Computed values

## SiH2Cl2 adsorbed on Si-terminated Mo3Si(110) precovered with 3.0 CO per nm², 1.35 nm² cell
rev-vdW-DF2 results
remark: an adsorbed state may be short-lived; it may split as it lands
shortest adsorbate-to-substrate Si–Mo bond distance: 2.60 Å
shortest adsorbate-surface Si-Si bond length: 2.74 Å
shortest adsorbate-to-substrate H–Mo bond distance: 1.82 Å
intramolecular Cl–Si bond length of the adsorbed species: 2.10 Å
intramolecular Si–H bond length of the adsorbed species: 1.69 Å